DFT results

Within PBEsol, orthorhombic V2Nb3CN4 (Immm, No. 71) is found to have a density of 7.577 g/cm³, a mean distance to the nearest neighbour of 2.108 Å, a lattice constant a of 3.013 Å, a lattice constant b of 4.277 Å, a lattice constant c of 15.26 Å and a mean distance from the V site to its 6 nearest neighbours of 2.114 Å.
Within PET-OMAD-S (machine-learned potential), monoclinic ordered GaAs0.625Sb0.375 (Cm, No. 8) is found to have a bulk modulus of 56 GPa.
Al6P3As2Sb (C2) (+3.6% shear strain between [010] and [001]) was studied in PBEsol, where its hole mass (harmonic mean over directions) equals 0.275 m_e, its energy relative to the unstrained cell equals 4.746 meV/atom and its shear stress equals 1.868 GPa.
Within HSE06, SnSiO4 (Cmmm) (+3% biaxial strain in the (010) plane) is found to have a calculated smallest direct gap of 2.871 eV.